Within PET-OMat-S (machine-learned potential), the (1 0 0) facet of CoCu3Al5 (I-4m2) (6.0 Å film) is found to have an E_surf of 0.87 J/m². Within r2SCAN meta-GGA, S substituting for F in LuF3 (Pm-3m) (1 in 24) (remark: doubtful) is found to have a maximum site-projected spin moment of 0.744 Bohr magnetons.